{"compound": "Tl2Ni(H2P2O7)2·2H2O", "space_group": "No. 2", "method": "r²SCAN+U+rVV10", "remark": "the magnetic order is undecided", "net magnetic moment [μB/atom]": 0.06}
{"compound": "Ni2InGe", "space_group": "No. 11", "method": "r²SCAN+rVV10", "net magnetic moment [μB/atom]": 0.00}
{"compound": "BiSc6Se4", "space_group": "No. 63", "method": "r2SCAN meta-GGA", "net magnetic moment [μB/atom]": 0.00}
{"compound": "alpha-Zr", "space_group": "P63/mmc", "method": "r2SCAN meta-GGA", "net magnetic moment [μB/atom]": 0.00}
{"compound": "GeI3", "space_group": "R-3", "method": "r²SCAN+rVV10", "net magnetic moment [μB/atom]": 0.00}
{"compound": "ordered MgSe0.2S0.8", "space_group": "No. 139", "method": "r²SCAN+rVV10", "net magnetic moment [μB/atom]": 0.00}
{"compound": "CsK2PrSb2O6", "space_group": "No. 147", "method": "r²SCAN+rVV10", "remark": "4f moments left out", "net magnetic moment [μB/atom]": 0.00}
{"compound": "scheelite-type EuMoO4", "method": "r²SCAN+U+rVV10", "net magnetic moment [μB/atom]": 1.17}
{"compound": "(NH4)4(CO3)(HCO3)2·H2O", "space_group": "No. 42", "method": "r²SCAN+rVV10", "net magnetic moment [μB/atom]": 0.00}
{"compound": "CuMnTeO6", "space_group": "Pc", "method": "r2SCAN meta-GGA", "net magnetic moment [μB/atom]": 0.22}
{"compound": "SrS3", "space_group": "Aea2", "method": "r2SCAN meta-GGA", "net magnetic moment [μB/atom]": 0.00}
{"compound": "Co8Zn", "space_group": "No. 139", "method": "r2SCAN meta-GGA", "net magnetic moment [μB/atom]": 1.59}
{"compound": "Ti3Zn2", "space_group": "I4/mmm", "method": "r2SCAN meta-GGA", "remark": "the magnetic order is undecided", "net magnetic moment [μB/atom]": 0.15}
{"compound": "LiMgAl2", "space_group": "No. 225", "method": "r2SCAN meta-GGA", "net magnetic moment [μB/atom]": 0.00}
{"compound": "Hf2TiO6", "space_group": "No. 60", "method": "r2SCAN meta-GGA", "net magnetic moment [μB/atom]": 0.00}
{"compound": "KCuMg3V3O12", "space_group": "No. 15", "method": "r²SCAN+U", "net magnetic moment [μB/atom]": 0.00}